First-principles data

Q: What does HSE06@PBE give for antifluorite Li2S [No. 225]?
A: The calculated band gap is 4.31 eV.

Q: What does mBEEF give for In2Al2P3As [P3m1]?
A: The calculated band gap is 1.97 eV.

Task: estimate the HSE06 hybrid DFT result for the BiAlS2(001) surface [No. 13] (film thickness 11.8 Å).
Answer: calculated band gap 0.00 eV

Q: What does r2SCAN meta-GGA give for Cu2Li3Ni7 [No. 25]?
A: The calculated band gap is 0.00 eV.

Q: What does DFT-LDA give for Pd2MgSr [No. 166]?
A: The calculated band gap is 0.00 eV.

Task: estimate the r2SCAN meta-GGA result for the (010) surface of InGa3PAs3 [P1] (6.0 Å film).
Answer: calculated band gap 0.60 eV

Q: What does HISS give for the Ni3Ge4(001) surface [No. 12] (film thickness 14.0 Å)?
A: The calculated band gap is 0.00 eV.

Task: estimate the MVS result for the Nb2Ta8Zr(001) surface [No. 12] (film thickness 21.4 Å).
Answer: calculated band gap 0.00 eV

Task: estimate the r2SCAN meta-GGA result for the PtRu3GeSi3(110) surface [No. 99] (film thickness 8.5 Å).
Answer: calculated band gap 0.00 eV

Task: estimate the HSE06 hybrid DFT result for PbZnSi [No. 216].
Answer: calculated band gap 0.00 eV

Task: estimate the optB88-vdW result for the FeLaSi2(100) surface [No. 63] (film thickness 10.3 Å).
Answer: calculated band gap 0.00 eV

Task: estimate the LAK result for GaMo2W [No. 131].
Answer: calculated band gap 0.00 eV

Task: estimate the PBEsol+DMFT result for the Al2FeMn(100) surface [No. 119] (film thickness 3.6 Å).
Answer: calculated band gap 0.00 eV

Task: estimate the r2SCAN meta-GGA result for a slab model of the (100) surface of Zn2Ag2La (thickness: approx. 8 Å, indexing: ordered cell).
Answer: calculated band gap 0.00 eV

Task: estimate the vdW-DF result for the Sc2Fe2CSn2(010) surface [No. 12] (film thickness 6.7 Å).
Answer: calculated band gap 0.00 eV

Task: estimate the HSE06 hybrid DFT result for Cu3Ag4Pt [No. 47].
Answer: calculated band gap 0.00 eV

Task: estimate the r²SCAN+SOC result for the Zn5Au2Ir(100) surface [No. 139] (film thickness 4.0 Å).
Answer: calculated band gap 0.00 eV

Task: estimate the HSE06 hybrid DFT result for the BaSbAsO6(11-20) surface [No. 149] (film thickness 7.7 Å).
Answer: calculated band gap 4.26 eV

Task: estimate the HSE12s result for LaCaBa2Te4 [No. 10].
Answer: calculated band gap 0.00 eV

Q: What does HSE06 hybrid DFT give for the AlCo3(110) surface [No. 225] (film thickness 4.0 Å)?
A: The calculated band gap is 0.00 eV.

Q: What does HISS give for the SrLiP(11-20) surface [No. 187] (film thickness 8.5 Å)?
A: The calculated band gap is 1.18 eV.

Task: estimate the r2SCAN meta-GGA result for the (110) surface of PtNi4Cu4 [I4/mmm] (10.7 Å film).
Answer: calculated band gap 0.00 eV

Task: estimate the DFT-LDA result for OsTiHf2 [No. 123].
Answer: calculated band gap 0.00 eV

Task: estimate the r2SCAN meta-GGA result for the (11-20) surface of IrCo2Pt [R-3m] (13.2 Å film).
Answer: calculated band gap 0.00 eV

Q: What does r2SCAN meta-GGA give for the TiNaCs2F6(110) surface [No. 225] (film thickness 6.2 Å)?
A: The calculated band gap is 1.00 eV.

Task: estimate the DFT-LDA result for the GaIn2As2Sb(10-10) surface [No. 164] (film thickness 13.6 Å).
Answer: calculated band gap 0.00 eV

Q: What does HSE06+D3(BJ) give for a two-dimensional crystal of Mo5S7SeTe2 [No. 8] (2 monolayers)?
A: The calculated band gap is 1.53 eV.

Q: What does r²SCANh give for Ti2N2O [No. 36]?
A: The calculated band gap is 3.13 eV.

Q: What does HSE06 hybrid DFT give for the Mg2SeTe(11-20) surface [No. 156] (film thickness 11.0 Å)?
A: The calculated band gap is 3.28 eV.

Q: What does r2SCAN meta-GGA give for Ni8Cu3 [C2/m]?
A: The calculated band gap is 0.00 eV.

Q: What does HSE06 hybrid DFT give for the (11-20) surface of RuRh2Pd [R-3m] (4.0 Å film)?
A: The calculated band gap is 0.00 eV.

Task: estimate the HSE06 hybrid DFT result for the Al4AgNi3(110) surface [No. 123] (film thickness 4.1 Å).
Answer: calculated band gap 0.00 eV